Calculated properties

TiF2I2 + HF → TiF3I + HI (gas-phase protonolysis); ωB97X-D3(BJ); length of the newly formed Ti–F bond in the first product 1.74 Å; BO_Mayer(Ti–F) of the new bond in product 1 1.01; Hirshfeld charge q(Ti) in the first product 0.66 e; H-I distance (new bond, second product) 1.61 Å; Mayer's bond order for the new hydrogen-iodine bond in the second-listed product 0.99